Computed values

formula & symmetry & system & theory & remark & result \\
\hline
ordered Cd0.5Zn0.25Hg0.25Te & Pm & - & OFR2 & - & CBM effective mass 0.06 mₑ \\
CaO2 (calcium dioxide) & C2/c & -4.5% biaxial strain parallel to (001) & DFT (LDA) & - & calculated electronic band gap 2.83 eV \\
Ca4GeAs & P4/mmm & - & optB88-vdW & - & enthalpy of formation -0.88 eV/atom \\
ordered In0.5Al1.5NP & P3m1 & - & DFT-HSE06 & without LO-TO splitting & highest phonon wavenumber at q = 0 (without LO–TO splitting) 720 cm^-1 \\
Si3CGe2 & I-4m2 & -1.2% uniaxial strain along [110] & DFT-PBEsol & - & min. optical phonon freq. at Γ (imag. as negative) 81.64 cm^-1 \\
YNaAs2O7 & C2 & - & DFT-PBEsol & - & V/N 14.4 Å³ per atom \\
InK2H5 & P4/mmm & - & DFT-HSE06 & - & CBM effective mass 0.41 mₑ \\
Sr4SbPBr2 & I-4m2 & - & WC & doubtful: it includes the strain energy of another functional's geometry & ΔH_mix relative to Sr2SbBr (I41/amd) and Sr2PBr (I41/amd) 13.22 meV/atom \\
CuNa2RbO2 & I4mm & - & DFT-PBEsol & - & static dielectric constant ε_0 9.7 \\
K2PdO3 & C2/m & - & DFT-PBEsol & without LO-TO splitting & highest phonon wavenumber at q = 0 (without LO–TO splitting) 510 cm^-1 \\
ordered BaAl1.5Ga0.5Te4 & P-42m & - & DFT-PBEsol & - & V/N 33.9 Å³ per atom \\
VTaSi2P2 & P4mm & lattice fixed to that of TaVSi2As2 & DFT-PBEsol & - & electronic DOS in a window of about ±0.2 eV centered on the Fermi energy 0.300 states/eV per atom \\